First-principles data

Compound	Space group	Case	Functional	Remark	Result
calcium disulfide (CaS2)	#71	-	N12	-	E_f -1.15 eV/atom
ordered In0.25Ga0.75P0.75Sb0.25	#156	-	DFT-LDA	-	cell volume per atom 23.0 Å3/atom
ordered Sn0.75Ge0.25Se	#8	-	r2SCAN+rVV10	doubtful	conduction-band effective mass 0.43 m_e
WAl5 intermetallic	#155	+3.6% axial strain along [1-100] at fixed cross-section	HISS	without LO-TO splitting	maximum zone-center phonon frequency (no LO-TO splitting) 406 cm-1
ScAlTa2O8 (scandium aluminum tantalum oxide)	#65	-	GGA-PBEsol	-	static ε_r 47.5
HgGeF6	#166	in the HgHfF6 lattice	HSE06+BSE	-	binding energy E_b of the lowest-energy direct exciton 1.556 eV; 589 nm refractive index with excitonic contributions included 1.572
BaCrF6 (barium chromium fluoride)	#166	12 GPa	WC	-	D(E) averaged from about 0.2 eV below to about 0.2 eV above E_F 0.858 states/eV per atom; DOS spin polarization near E_F 100 %; highest spin magnetic moment among all atomic sites 1.841 μ_B
ordered ScAl0.5In0.5	#225	-	HSE	-	D(E) averaged from about 0.2 eV below to about 0.2 eV above E_F 0.386 states/eV per atom; average electron speed at the Fermi level 4.162 10⁵ m/s
VFeCoSi (vanadium iron cobalt silicide)	#216	-	GGA-PBEsol	-	wavenumber of the lowest-lying optical phonon at the Brillouin zone centre (negative if imaginary) 233.9 cm-1
PdNi2AgCu2	Cmmm	-	GGA-PBEsol	-	D(E) averaged from about 0.2 eV below to about 0.2 eV above E_F 1.059 states/eV per atom; DOS spin polarization near E_F -37.92 %; arithmetic mean of the Voigt and Reuss shear moduli 54.30 GPa; Young's modulus (Voigt–Reuss–Hill average) 143.7 GPa; highest spin magnetic moment among all atomic sites 0.346 μ_B; ν_H 0.323
SnSTe	#12	(100) in-plane biaxial strain of +1.6%	DFT-LDA	-	D(E) averaged from about 0.2 eV below to about 0.2 eV above E_F 0.332 states/eV per atom; strain energy per atom 3.158 meV atom⁻¹; direction-averaged in-plane stress σ_ip (positive for tension) 1.178 GPa
MgNiP	P-6m2	-	GGA-PBEsol	-	D(E) averaged from about 0.2 eV below to about 0.2 eV above E_F 0.401 states/eV per atom; average electron speed at the Fermi level 7.029 10⁵ m/s; arithmetic mean of the Voigt and Reuss shear moduli 47.27 GPa; Young's modulus (Voigt–Reuss–Hill average) 123.5 GPa; elastic modulus C11 257.3 GPa; elastic modulus C12 124.0 GPa
Mg3SnSe4 (magnesium tin selenide)	#121	-	GGA-PBEsol	-	static ε_r 10.5
CdScSe2 (cadmium scandium selenide)	#166	-	GGA-PBEsol	-	bulk modulus B 57 GPa
Zr4RuCu	Cmmm	-	GGA-PBEsol	-	cell volume per atom 18.6 Å3/atom
La2Co2SnSi	P4mm	-	r2SCAN+rVV10	-	magnetic moment 0.47 μB per atom
PtMnS4 (platinum manganese sulfide)	#10	-	r2SCAN+rVV10+SOC	not the ground state	magnetic moment 0.50 μB per atom
Hf2SnSSe5	Cm	+3% uniaxial strain along [010]	r2SCAN+rVV10	-	computed E_gap 0.19 eV
NbIrPb intermetallic	#216	-	PBE0+SOC	-	cell volume per atom 20.4 Å3/atom
B2NP	P-4m2	-	PET-OMat-S (machine-learned potential)	-	wavenumber of the lowest-lying optical phonon at the Brillouin zone centre (negative if imaginary) 402.5 cm-1; lattice thermal conductivity (κ_xx + κ_yy + κ_zz)/3 at 300 K 94.50 W/(m K); lattice thermal conductivity perpendicular to the c axis at 300 K 98.90 W/(m K); c-axis lattice thermal conductivity at 300 K 85.69 W/(m K); average lattice thermal conductivity of the isotopically pure crystal at 300 K 99.54 W/(m K)
Sc6Cr2InS3 (scandium chromium indium sulfide)	#12	-	r²SCAN	not the ground state	D(E) averaged from about 0.4 eV below to about 0.4 eV above E_F 0.594 states/eV per atom; DOS spin polarization near E_F -1.43 %; highest spin magnetic moment among all atomic sites 4.149 μ_B
Ga2Al4N5P	#156	(11-20) in-plane biaxial strain of +0.75%	HSE	-	D(E) averaged from about 0.4 eV below to about 0.4 eV above E_F 0.032 states/eV per atom; strain energy per atom 1.325 meV atom⁻¹; direction-averaged in-plane stress σ_ip (positive for tension) 2.458 GPa
GaAl2Sb3 (gallium aluminum antimonide)	#156	2 GPa	DFT-LDA	-	computed lowest direct band-gap energy E_dir 0.718 eV
Sr2CaTe3 (strontium calcium telluride)	#164	-	r²SCAN	-	conduction-band effective mass 0.36 m_e
La2ZnHfO6 (lanthanum zinc hafnium oxide)	#148	-	GGA-PBEsol	-	computed E_gap 3.88 eV
HfPd2In intermetallic	#225	-	HISS	-	D(E) averaged from about 0.2 eV below to about 0.2 eV above E_F 0.426 states/eV per atom; average electron speed at the Fermi level 6.017 10⁵ m/s; arithmetic mean of the Voigt and Reuss shear moduli 48.28 GPa; Young's modulus (Voigt–Reuss–Hill average) 131.6 GPa; elastic modulus C11 192.4 GPa; elastic modulus C12 144.3 GPa
Zr4GaSnN2 (zirconium gallium tin nitride)	#187	-	r²SCAN	-	electrical resistivity at 300 K 31.9 uOhm cm
Nb5Ru	Cmmm	-	r²SCAN	-	length of lattice vector a 4.603 angstrom; b 13.80 angstrom; c lattice constant 3.236 angstrom; ρ_calc 9.136 g cm⁻³; average nearest-neighbour interatomic distance 2.779 angstrom
Ir2Pt intermetallic	#71	-	HSE	-	computed E_gap 0.00 eV
ordered In0.2Al0.8N	#166	(0001) in-plane biaxial strain of +1.6%	PET-OMat-S+D3(BJ) (machine-learned potential)	-	lattice thermal conductivity (κ_xx + κ_yy + κ_zz)/3 at 300 K 12.14 W/(m K); lattice thermal conductivity perpendicular to the c axis at 300 K 14.02 W/(m K); c-axis lattice thermal conductivity at 300 K 8.382 W/(m K); average lattice thermal conductivity of the isotopically pure crystal at 300 K 12.15 W/(m K)
ordered Zr0.5Ti1.5NS	#156	-	r²SCAN	-	cell volume per atom 12.9 Å3/atom
Nb2VC3 (niobium vanadium carbide)	#164	-	GGA-PBEsol	-	elastic modulus C33 533.6 GPa; elastic modulus C44 242.3 GPa; orientationally averaged unscreened plasma frequency 5.608 eV; free-carrier plasma energy in the ab plane 5.616 eV; ω_p ∥ c 5.591 eV; mean ρ_0 × λ over crystal directions 8.657 10⁻¹⁶ Ω m²